Computed values

r2SCAN+rVV10 run on a free-standing (001) film of 6 cation layers cut from tetragonal (P42/nmc) Hf0.5Zr0.5O2, indexed on a 3.6 × 3.6 × 5.2 Å cell, Hf and Zr in alternate planes, 2×1 cell, bare (remark: not checked against measurements; it may have no barrier to the lower form; only metastable) finished: surface excess stress parallel to the cell edge of length 10.13 Å (positive values indicate tension) = 2.03 N/m, in-plane surface stress normal to the 10.13 Å lattice vector (positive = tensile) = 2.13 N/m, magnitude of the surface shear stress along the 10.13 Å cell edge = 5.99 N/m